DFT results

crystal; space group; theory; remark; formation energy [eV atom⁻¹]; measured
PtHfS₂Se₂; Pm; PBE+D3(BJ); -; -0.89; -
iridium cobalt silicide IrCo₂Si₆; Immm; r2SCAN; doubtful: it includes the strain energy of another functional's geometry; -0.44; -
HfSeTe; P-3m1; PBE+D3(BJ); -; -0.92; -
hafnium tungsten chromium nitride HfW₂CrN₂; P4mm; rSCAN; doubtful: it includes the strain energy of another functional's geometry; -0.68; -
SiC; Pm; AM05; -; 0.53; SiC (phase not stated): formation enthalpy -0.325 eV/atom (298 K)
Al₃Ga₂BP₆; P3m1; PBE; -; -0.37; -
Ti₂HfS₅Se; P3m1; PBE+D3(BJ); -; -1.45; -
NiAu2Sn; F-43m; RPBE; doubtful: it includes the strain energy of another functional's geometry; 0.04; -